Relaxed structures from a DFT study of the gas-phase protolysis SiF4 + CH3SH → SiF3SCH3 + HF

They can include metastable forms and fragments. Learned potentials proposed many of the starting structures.

A free molecule (1 C, 3 F, 3 H, 1 S and 1 Si atoms, singlet), relaxed in ωB97X-D3(BJ):
9
pbc="F F F"
C -0.646 -0.364 -1.311
H -1.556 0.08 -0.886
H -0.718 -0.344 -2.406
H -0.538 -1.404 -0.979
S 0.825 0.618 -0.875
Si 0.687 0.399 1.185
F -0.674 0.966 1.763
F 1.881 1.167 1.873
F 0.738 -1.117 1.637
